DFT-r2SCAN run on FeNi2 (001) (C2/m), outermost layer Fe, subsurface Ni finished: work function = 3.92 eV
r2SCAN with HSE06 band edges run on ZnIn2SnP4 (I-42m), O on P's site, in the growth that favours it most finished: formation energy with Fermi level in mid gap = 1.68 eV
DFT-HSE06 run on aluminium nitride, Hf substituting for Al adjacent to Zr substituting for Al finished: transition level above valence band (+2/+1) = 3.53 eV, transition level below conduction band (+2/+1) = 2.06 eV, transition level above valence band (+1/0) = 4.19 eV, transition level below conduction band (+1/0) = 1.41 eV, transition level above valence band (0/-1) = 4.93 eV, transition level below conduction band (0/-1) = 0.67 eV
r2SCAN+rVV10 run on BaAg2Te2 (Pnma), (001) surface, ending in BaTe over Ag finished: tensile surface stress averaged over directions = -0.7 N/m
DFT-r2SCAN run on AgMnSnS4 (011) (Imma), outermost layer Sn, subsurface Ag, from the bulk band edges finished: electron affinity = 4.46 eV
r2SCAN+rVV10 run on C8H8CoN4O2S2 (P21/c), (001) surface, ending in HO over H, from the bulk band edges finished: electron affinity = 4.22 eV
r2SCAN+rVV10 run on chromium difluoride dioxide (P21/c) finished: nearest neighbours (Cr–O) = 1.55 Å, nearest neighbours (Cr–F) = 1.77 Å
DFT-HSE06 run on C13H9ClCu2N4 (P-1) finished: calculated layer band gap = 2.86 eV